Experimentally, SiSe2 (phase not stated) has a cohesive energy of 3.61 eV per atom (heats of formation). At the AFQMC level, SiSe2 (silicon diselenide) in P-3m1 shows a cohesive energy (E_coh) of 3.725 eV atom⁻¹.
As measured, MgCl2 (R-3m) has a cohesive energy of 3.54 eV per atom (heats of formation). According to AFQMC, α-magnesium chloride in R-3m has a cohesive energy (E_coh) of 3.641 eV atom⁻¹.
At the AFQMC level, K2InH5 in P4/mmm shows a cohesive energy (E_coh) of 2.090 eV atom⁻¹.
At the AFQMC level, ZnPbF6 in R-3 shows a cohesive energy (E_coh) of 3.517 eV atom⁻¹.
At the AFQMC level, CsRbSiH6 in F-43m shows a cohesive energy (E_coh) of 2.531 eV atom⁻¹.
At the AFQMC level, rhombohedral KIO3 in R3m shows a cohesive energy (E_coh) of 3.082 eV atom⁻¹.
At the AFQMC level, KBr3 (potassium tribromide) in R-3m shows a cohesive energy (E_coh) of 2.172 eV atom⁻¹.
At the AFQMC level, LiO (lithium peroxide) in P-6m2 shows a cohesive energy (E_coh) of 3.733 eV atom⁻¹.
According to AFQMC, B4N3P in Pm has a cohesive energy (E_coh) of 5.900 eV atom⁻¹.
According to AFQMC, BaMg2Sb2 in I4/mmm has a cohesive energy (E_coh) of 3.058 eV atom⁻¹.
At the AFQMC level, CsHSe in P-1 shows a cohesive energy (E_coh) of 2.779 eV atom⁻¹.
Experimentally, CaO (cubic, Fm-3m) has a cohesive energy of 5.5 eV per atom (atomization enthalpy at 298 K, thermochemical cycle). According to AFQMC, zinc blende calcium oxide has a cohesive energy (E_coh) of 5.225 eV atom⁻¹.
At the AFQMC level, CaP3 (calcium triphosphide) in C2/m shows a cohesive energy (E_coh) of 3.767 eV atom⁻¹.
At the AFQMC level, KHS (potassium hydrosulfide) in P21/m shows a cohesive energy (E_coh) of 3.002 eV atom⁻¹.
At the AFQMC level, NaHSe (sodium hydrogen selenide) in Cc shows a cohesive energy (E_coh) of 2.728 eV atom⁻¹.
Measurements on SrF2 (Fm-3m) find a cohesive energy of 5.29 eV per atom (fluorite). At the AFQMC level, cubic strontium fluoride in Fm-3m shows a cohesive energy (E_coh) of 5.374 eV atom⁻¹.
At the AFQMC level, AgAlS2 in R3m shows a cohesive energy (E_coh) of 3.990 eV atom⁻¹.
According to AFQMC, CdSiN2 in I-42d has a cohesive energy (E_coh) of 4.625 eV atom⁻¹.
According to AFQMC, AgInGeO4 in I-4 has a cohesive energy (E_coh) of 4.334 eV atom⁻¹.
When LiCl (Fm-3m) is measured, the cohesive energy is 162.6 kcal/mol (298 K). According to AFQMC, LiCl (lithium chloride) in P63/mmc has a cohesive energy (E_coh) of 3.608 eV atom⁻¹.
According to AFQMC, CsBrCl2 (cesium dichlorobromide) in R-3m has a cohesive energy (E_coh) of 2.487 eV atom⁻¹.
Experimentally, Ga2Se3 (phase not stated) has a cohesive energy of 3.37 eV per atom (heats of formation). According to AFQMC, orthorhombic gallium(III) selenide in Imm2 has a cohesive energy (E_coh) of 3.452 eV atom⁻¹.
At the AFQMC level, SbS2 in C2/m shows a cohesive energy (E_coh) of 3.178 eV atom⁻¹.
At the AFQMC level, PbCdS2 in R-3m shows a cohesive energy (E_coh) of 3.310 eV atom⁻¹.
At the AFQMC level, MgB2C2 in I4/mcm shows a cohesive energy (E_coh) of 5.775 eV atom⁻¹.
According to AFQMC, B3AsPSb in Cm has a cohesive energy (E_coh) of 4.617 eV atom⁻¹.
Experiment gives SiC (F-43m) a cohesive energy of 6.15 eV per atom (zincblende). According to AFQMC, zinc blende silicon carbide has a cohesive energy (E_coh) of 6.467 eV atom⁻¹.
According to AFQMC, ZnGaAlS4 in I-4 has a cohesive energy (E_coh) of 3.936 eV atom⁻¹.
According to AFQMC, KNaPH in P3m1 has a cohesive energy (E_coh) of 2.358 eV atom⁻¹.
According to AFQMC, KCl2 in I4/mmm has a cohesive energy (E_coh) of 2.700 eV atom⁻¹.
According to AFQMC, Ba2SeH2 in I4/mmm has a cohesive energy (E_coh) of 3.510 eV atom⁻¹.
According to AFQMC, ordered MgS0.5Te0.5 in P3m1 has a cohesive energy (E_coh) of 3.463 eV atom⁻¹.